First-principles data

crystal  symmetry  system  theory  θCW (fit to energies of magnetic configurations) [K]
Fe5MgO24V6  P-1  transition: Curie  r2SCAN+U fit to orders  -89